At the DFT (PBE) level, Al4ZrC4 [P-3m1, #164] (-2% uniaxial deformation along [1-100]) shows a V/N of 11.8 Å3/atom. According to HSE06@PBE, HfSiO4 [I41/amd] (+3.6% uniaxial strain along [100]) has a calculated min. direct gap of 7.419 eV.